DFT results

r2SCAN meta-GGA run on AgBiO3 in C2/m finished: n(O 2p) per atom summed over filled states = 4.9, centroid of the occupied O 2p PDOS (EF = 0) = -3.15 eV
r2SCAN meta-GGA run on Sc2Ru5GeB2 in #127, recoil-free γ-ray resonance absorption by ruthenium-99 finished: site-averaged isomer shift δIS (rel. to Ru metal) = -0.27 mm/s
r2SCAN shifted to the HSE06 gap run on Tl2Ni3S4 in #69 finished: calculated blueshift of the absorption onset from the bandgap = 0.60 eV, photon energy at which the direct absorption coefficient reaches 10 μm⁻¹ = 2.04 eV, coefficient of direct absorption for 589 nm light = 12 per μm, limiting efficiency of a 0.5-micrometre-thick solar cell based on the direct absorption spectrum = 17.5 %
r2SCAN meta-GGA run on Cu4SnSb in #216 finished: Drude plasma frequency = 7.15 eV, rms Fermi velocity ⟨v_F²⟩^(1/2) = 10.0 ×10⁵ m/s, electrical resistivity times electron MFP = 10.5 ×10⁻¹⁶ Ω m²
r2SCAN meta-GGA run on CsK2ScF6 in P21/c finished: calculated smallest valence-to-conduction band separation at the same k-point = 7.22 eV
r2SCAN + spin-orbit coupling run on Ca4BiNSe in #63 finished: SOC-induced valence-band spin splitting = 0.00 meV, valence-band linear Rashba/Dresselhaus spin-splitting coefficient = 0.00 eV Å, magnitude of the conduction-band spin splitting = 0.00 meV, conduction-band spin-splitting constant α = 0.00 eV Å
r2SCAN+rVV10 run on SrSc2Se4 in #63 finished: stiffness matrix element C44 = 28.1 GPa, stiffness matrix element C55 = 36.4 GPa, stiffness matrix element C66 = 49.6 GPa
r2SCAN+rVV10 run on C4H10N2O2 in Pnma finished: distance to the convex hull = 68 meV per atom, cohesive energy = 4.32 eV atom⁻¹, density ρ = 1.19 g/cc